First-principles data

We ran HSE06 hybrid DFT on the complex formed by nitrogen at the oxygen position and a hydrogen interstitial defect in monoclinic zirconium dioxide (remark: shallow levels aren't counted) and found that its minimum stable defect charge q is -2 e. We ran HSE06 hybrid DFT on the complex formed by sulfur at the oxygen position and titanium at the hafnium position in monoclinic hafnia (space group P21/c) (remark: shallow levels aren't counted) and found that its minimum stable defect charge q is -2 e. We ran HSE06 hybrid DFT on O on F's site next to Y on Ca's site in CaF2 (space group Fm-3m) (remark: the host may rearrange around O_F–Y_Ca(-2); shallow levels aren't counted) and found that its minimum stable defect charge q is -2 e. When Se on S's site next to a vacancy of Mo in 2H-MoS2 (space group P63/mmc) is calculated with HSE06 hybrid DFT (remark: Se_S–v_Mo(-3) may not be converged; shallow levels aren't counted), the minimum stable defect charge q is -3 e.